Computed values

## Si(111), with one H on each top Si atom, etch step (*Si)SiH2Cl + H2O(g) → *SiH + SiH2Cl(OH)(g) (H2O breaking the last Si-Si back bond), 1.15 nm² cell
ωB97M-V//r2SCAN+rVV10 results
remark: not checked against measurements
adsorption energy of the reactant in the initial state, negative when bound: -0.21 eV
net reaction energy including product desorption, relative to the separated reactants: -0.68 eV
reaction energy with products still adsorbed, relative to the separated reactants: -0.92 eV
energy to desorb the gaseous product: 0.24 eV